Calculated properties

potassium bismuth sulfide (KBiS2) (space group P4/mmm), (110) face, 11.8 Å film / HSE03 (remark: doubtful: the step to a band edge, which was taken from another method's bands, may not hold here) / electron affinity χ: 4.08 eV
Hf2ZrS6 (space group R-3), sheet, 2 layers / optB86b-vdW / electron affinity χ: 5.41 eV
magnesium tin nitride (MgSnN2) (space group R3m), (11-20) face, 3.4 Å film / r²SCAN+rVV10 / electron affinity χ: 4.10 eV
WMo2S3Se3 (space group Cm), ultrathin sheet, 2 layers / optB88-vdW (remark: doubtful) / electron affinity χ: 4.42 eV